ZnGaInO$_{4}$ (P2/m, #10), point defect Rh$_{Ga}$, with its cations ordered, net spin 2 μB at charge 0 and 1 μB at charge -1; r2SCAN meta-GGA (remark: one charge would lose its carrier to a band; such barriers missed their lab check, and real ones can be far lower); classical activation energy for electron capture at charge 0, from the CC diagram 0.42 eV
Ni(110) slab, initially bare, with H surface coverage of 8.8 atoms per square nanometre, 0.68 nm² cell; r2SCAN+rVV10 (remark: from a provisional projection; its electronic state is in doubt); mean ICOHP per H–Ni bond, added H with 3 Ni neighbours -1.53 eV; average H–Ni ICOBI of added H atoms coordinated to 3 Ni 0.21
defective TiO$_{2}$ (structure type α-PbO$_{2}$) with 1 O missing and 1 Ti substituted by Ba in 16 f.u., lowest arrangement found, stress-free, space group P1; r2SCAN+rVV10 (remark: not checked against measurements; the α-PbO2-type cell is partly reconstructed; the α-PbO2-type cell's phonons weren't tested); avg. bond distance for Ti 1.923 angstrom; CN_eff(Ti) 5.2; avg. bond distance for Ba 2.699 angstrom; CN_eff(Ba) 8.5
(101) surface of α-cristobalite SiO$_{2}$ with a single-silanol density of 4.9 nm⁻², O atom (in C6H20HfN3O3Zr; bonded to Hf and Zr) of the adsorbed product of the step Hf-O-H* + Zr(NMe2)4 → Hf-O-Zr(NMe2)3* + HNMe2 (earlier: HfCl4 binds at O-H and loses Cl as HCl, then H2O replaces the grafted group's Cl with OH, releasing HCl (three times)), coverage 0.61 per nm²; r2SCAN ΔSCF on r2SCAN+rVV10 geometries (remark: its lab check passed, but had no case like this; the product may have lower forms); oxygen 1s ionisation energy referred to the adsorbate-free surface's vacuum level after calibration against a single measured line 535.48 eV; oxygen 1s core-electron binding energy shift (ΔCEBE) from the same level in the substrate -2.49 eV; initial-state contribution to the O 1s core-level shift relative to the substrate peak -1.24 eV; core-hole screening contribution to the O 1s BE shift relative to the substrate signal -1.25 eV